Computed values

initially clean Mo(100) surface with F at a coverage of 1.3 × 10¹⁴ cm⁻², recoil ejection of MoF from the surface, kick along the outward normal to the group MoF as a whole with ligands that it shared with its neighbours, which has 9 Mo-Mo and 1 F-Mo bonds to the surface and whose Mo lies 1.69 Å below the highest atom, 0.79 nm² cell at 0 K, one trajectory after a recoil of 7.926 eV by r2SCAN molecular dynamics → magnetic moment within the MoF's atomic spheres (at 167.04 fs) 3.90 μB, magnetic moment within the MoF's atomic spheres (at 219.34 fs) 3.92 μB